Computed values

When a nearest-neighbor P(Si)–P(Si) pair in tetragonal ZrSiO4 (space group I41/amd) (ground-state configuration in each charge state) is calculated with r2SCAN meta-GGA (remark: the pair may not be bound; not checked against measurements), the E(2−/0) - E_VBM is 4.98 eV, the ∂(ε(0/-2) − E_VBM)/∂P is 24 meV/GPa and the d[E_C − ε(0/-2)]/dP is 4 meV/GPa. When the Mg(i) defect in cubic InAl3As4 (space group P-43m) (ordered alloy) is calculated with HSE06 hybrid DFT (remark: a lower state may be missing; the guest may have taken a host atom's site; this method missed its lab check), the E(0/2+) - E_VBM is 1.65 eV and the E_CBM - E(0/2+) is 0.50 eV. When a nearest-neighbor C(O)–Sn(Hf) pair in monoclinic HfO2 (space group P21/c) (ground-state configuration in each charge state) is calculated with HSE06 hybrid DFT (remark: not checked against measurements), the E(2+/4+) - E_VBM is 2.50 eV, the ∂(ε(+4/+2) − E_VBM)/∂P is -19 meV/GPa and the d[E_C − ε(+4/+2)]/dP is 19 meV/GPa. When interstitial O in HfZrO4 (space group Pc) (net spin 1 μB at charge -1 and 0 μB at charge -2) is calculated with HISS (remark: one charge is never the lowest (negative U); this method missed its lab check), the E(2−/−) - E_VBM is 2.23 eV and the E_CBM - E(2−/−) is 4.26 eV. We ran DD-RSH-CAM on the Pd(i) defect in 1T-HfS2 (remark: a lower state may be missing; less sure for a partly filled d or f shell; this method missed its lab check) and found that its E(+/2+) - E_VBM is 0.75 eV, its E_CBM - E(+/2+) is 1.32 eV, its E(0/+) - E_VBM is 1.10 eV and its E_CBM - E(0/+) is 0.97 eV. We ran DD-r2SCAN on Sn on Zn's site in zinc-blende ZnS (space group F-43m) (in its lowest form at each charge) (remark: not checked against measurements) and found that its E(+/2+) - E_VBM is 1.85 eV, its ∂(ε(+2/+1) − E_VBM)/∂P is 1 meV/GPa and its d[E_C − ε(+2/+1)]/dP is 61 meV/GPa. When a nearest-neighbor Mg(Si)–F(i) pair in 4H-SiC (hexagonal Si site, spin moment 0 μB in charge state -1 and 1 μB in charge state -2, metastable in charge state -1) is calculated with r2SCAN meta-GGA (remark: one charge is never the lowest (negative U); this method missed its lab check), the E(2−/−) - E_VBM is 1.58 eV and the E_CBM - E(2−/−) is 1.03 eV. We ran rev-vdW-DF2 on Pt_W defect in a free-standing 2H-WSe2 monolayer (remark: such values missed their lab check) and found that its E(0/+) - E_VBM is 0.11 eV, its E(−/0) - E_VBM is 1.09 eV and its E_CBM - E(−/0) is 0.51 eV. When the N(i) defect in rhombohedral BaTiO3 is calculated with DD-RSH-CAM (remark: a lower state may be missing; an unsure finite-size correction; this method missed its lab check), the E(3+/5+) - E_VBM is 1.48 eV and the E_CBM - E(3+/5+) is 3.71 eV. We ran r2SCAN meta-GGA on an extra In atom in amorphous Y2O3 (mean over cells' lowest sites) (remark: not checked against measurements; a learned potential made the glass) and found that its E(+/3+) - E_VBM is 2.14 eV and its E(0/+) - E_VBM is 3.58 eV. When Te on O's site in α-Al2O3 (space group R-3c) (net spin 1 μB at charge +3 and 0 μB at charge +2, in a metastable form at charge +3) is calculated with HISS (remark: one charge is never the lowest (negative U); this method missed its lab check), the E(2+/3+) - E_VBM is 2.63 eV and the E_CBM - E(2+/3+) is 6.81 eV. When the Ba(Bi) defect in rhombohedral Bi2Se3 (space group R-3m) is calculated with DD-RSH-CAM + a hydrogenic model with r2SCAN's band mass (remark: spin-orbit coupling matters here, and is left out; this method missed its lab check), the E(−/0) - E_VBM is 0.00 eV and the E_CBM - E(−/0) is 0.75 eV. We ran HSE06 hybrid DFT on the Ag(i) defect in yttrium aluminum garnet (Y3Al5O12) (remark: a lower state may be missing; the guest may have taken a host atom's site; less sure for a partly filled d or f shell; the host's gap may be too narrow; this method missed its lab check) and found that its E(−/+) - E_VBM is 5.55 eV and its E_CBM - E(−/+) is 0.73 eV. When the Cd(Sn) defect in rutile SnO2 (space group P42/mnm) (ground-state configuration in each charge state) is calculated with DD-r2SCAN (remark: not checked against measurements), the E(−/0) - E_VBM is 1.47 eV, the ∂(ε(0/-1) − E_VBM)/∂P is 16 meV/GPa and the d[E_C − ε(0/-1)]/dP is 38 meV/GPa. When the Re(Mg) defect in rock-salt MgO (ground-state configuration in each charge state) is calculated with HSE06 hybrid DFT (remark: not checked against measurements), the E(+/2+) - E_VBM is 3.63 eV, the ∂(ε(+2/+1) − E_VBM)/∂P is -15 meV/GPa and the d[E_C − ε(+2/+1)]/dP is 80 meV/GPa. We ran r2SCAN meta-GGA on Sb on Zn's site in wurtzite ZnO (space group P63mc) (net spin 0 μB at charge +3 and 1 μB at charge +2, in a metastable form at charge +2) (remark: one charge is never the lowest (negative U); this method missed its lab check) and found that its E(2+/3+) - E_VBM is 0.78 eV and its E_CBM - E(2+/3+) is 0.48 eV. We ran HSE06 hybrid DFT on a nearest-neighbor Mg(Ga)–Si(Ga) pair in beta-Ga2O3 (space group C2/m) (ground-state configuration in each charge state) (remark: not checked against measurements) and found that its E(0/+) - E_VBM is 0.49 eV, its ∂(ε(+1/0) − E_VBM)/∂P is -7 meV/GPa and its d[E_C − ε(+1/0)]/dP is 54 meV/GPa. We ran r2SCAN meta-GGA on a nearest-neighbor N(O)–W(In) pair in bixbyite In2O3 (space group Ia-3) (ground-state configuration in each charge state) (remark: the pair may not be bound; one charge would lose its carrier to a band; not checked against measurements) and found that its E(2+/4+) - E_VBM is -0.26 eV, its ∂(ε(+4/+2) − E_VBM)/∂P is -32 meV/GPa and its d[E_C − ε(+4/+2)]/dP is 66 meV/GPa. When a nearest-neighbor Ta(Zr)–Y(Zr) pair in monoclinic ZrO2 (space group P21/c) (ground-state configuration in each charge state) is calculated with HSE06 hybrid DFT (remark: not checked against measurements), the E(0/+) - E_VBM is 0.37 eV, the ∂(ε(+1/0) − E_VBM)/∂P is -4 meV/GPa and the d[E_C − ε(+1/0)]/dP is 0 meV/GPa. We ran DD-RSH-CAM on the Cr(i) defect in cubic MgZn3Se4 (space group P-43m) (ordered alloy) (remark: a lower state may be missing; less sure for a partly filled d or f shell; this method missed its lab check) and found that its E(+/2+) - E_VBM is 1.50 eV and its E_CBM - E(+/2+) is 1.88 eV. We ran HISS on a nearest-neighbor N(O)–Li(i) pair in quartz (SiO2) (space group P3221) (μ_tot(q = -1) = 1 μB, μ_tot(q = -2) = 0 μB, q = -1 in a metastable atomic configuration) (remark: one charge is never the lowest (negative U); the pair isn't bound at some charges; this method missed its lab check) and found that its E(2−/−) - E_VBM is 7.70 eV and its E_CBM - E(2−/−) is 1.27 eV. We ran DD-r2SCAN on a nearest-neighbor C(Si)–C(Si) pair in beta-Si3N4 (ground-state configuration in each charge state) (remark: the pair may not be bound; not checked against measurements) and found that its E(0/+) - E_VBM is 1.99 eV, its ∂(ε(+1/0) − E_VBM)/∂P is 33 meV/GPa and its d[E_C − ε(+1/0)]/dP is -19 meV/GPa. When Sb_Se point defect in a free-standing Cairo-pentagonal PdSe2 monolayer is calculated with dielectric-dependent range-separated hybrid r2SCAN (remark: such values missed their lab check), the E(0/+) - E_VBM is 0.28 eV, the E_CBM - E(0/+) is 2.53 eV, the (+1/0) charge transition level relative to the vacuum level is -6.02 eV, the E(−/0) - E_VBM is 1.53 eV, the E_CBM - E(−/0) is 1.27 eV and the (0/-1) charge transition level relative to the vacuum level is -4.77 eV. We ran r2SCAN meta-GGA on the Ni(Ga) defect in zinc-blende GaP (spin-polarized, total moment 2 μB at charge state -1 and 1 μB at charge state -2) (remark: this method missed its lab check) and found that its E(2−/−) - E_VBM is 1.32 eV and its E_CBM - E(2−/−) is 0.52 eV. Experiment gives GaP (F-43m) a defect level above the valence band of 1.57 eV (for Ni, second acceptor level, Ni2+/Ni+, Ga site, optical) and a defect level below the conduction band of 0.82 eV (for Ni, second acceptor, substitutional, DLTS and transient capacitance). When interstitial Ta in As2Se3 (space group C2/m) is calculated with G₀W₀@r2SCAN + r2SCAN+rVV10 relaxation energies (remark: a lower state may be missing; the guest may have taken a host atom's site; spin-orbit coupling matters here, and is left out; less sure for a partly filled d or f shell; a charge may not be stable; not converged with the cell's size; not checked against measurements), the E(3+/4+) - E_VBM is 0.01 eV. We ran DD-r2SCAN on a nearest-neighbor Hf(Al)–Mg(Al) pair in 2H-AlN (ground-state configuration in each charge state) (remark: not checked against measurements) and found that its E(−/0) - E_VBM is 5.89 eV, its ∂(ε(0/-1) − E_VBM)/∂P is 13 meV/GPa and its d[E_C − ε(0/-1)]/dP is 31 meV/GPa. When vanadium replacing aluminum in rhombohedral LaAlO3 (spin-polarized, total moment 1 μB at charge state +1 and 2 μB at charge state 0) is calculated with HISS (remark: this method missed its lab check), the E(0/+) - E_VBM is 2.90 eV and the E_CBM - E(0/+) is 3.26 eV. We ran G₀W₀@r2SCAN + r2SCAN relaxation energies on the Pb(Mg) defect in orthorhombic MgZnO2 (space group Pmc21) (ordered alloy) (remark: spin-orbit coupling matters here, and is left out; the host's gap may be too narrow; not converged with the cell's size; not checked against measurements) and found that its E(0/+) - E_VBM is 2.29 eV. We ran DD-RSH-CAM + a hydrogenic model with r2SCAN's band mass on the Cu(i) defect in monoclinic BiSbTe3 (space group P2/m) (ordered alloy) (remark: an unsure finite-size correction; a lower state may be missing; spin-orbit coupling matters here, and is left out; less sure for a partly filled d or f shell; this method missed its lab check) and found that its E(0/+) - E_VBM is 0.47 eV and its E_CBM - E(0/+) is 0.00 eV. When the Bi(Sc) defect in bixbyite Sc2O3 (Wyckoff 8a site, 6-fold coordinated by O, mean neighbour distance 2.12 Å) is calculated with r2SCAN with HSE06 band edges (remark: spin-orbit coupling matters here, and is left out; the host's gap may be too narrow), the E(0/2+) - E_VBM is 1.90 eV, the E_CBM - E(0/2+) is 3.79 eV, the E(2−/0) - E_VBM is 4.88 eV and the E_CBM - E(2−/0) is 0.81 eV. We ran r2SCAN with HSE06 band edges + a hydrogenic model with r2SCAN's band mass on the Ge(Al) defect in cubic GaAl3P4 (space group P-43m) (ordered alloy) (remark: this method missed its lab check) and found that its E(0/+) - E_VBM is 2.16 eV and its E_CBM - E(0/+) is 0.15 eV. When the Re(Cd) defect in cubic CdTe (μ_tot(q = +1) = 4 μB, μ_tot(q = 0) = 5 μB, q = +1 in a metastable atomic configuration) is calculated with DD-r2SCAN, the E(0/+) - E_VBM is 0.70 eV and the E_CBM - E(0/+) is 1.10 eV.